With DFT (r2SCAN), we obtain for TiPd9In2 (space group P4/mmm, No. 123) an unscreened intraband plasma energy of 3.55 eV, a smallest principal Drude plasma energy ħω_p of 2.65 eV, a −Re(ε)/Im(ε) at a wavelength of 633 nm of 0.27, a solar absorptance of an opaque sample of 36 %, a luminous transmittance T_lum for a 10 nm thin film of 15 % and a bandwidth of hyperbolic dispersion of 0.00 eV.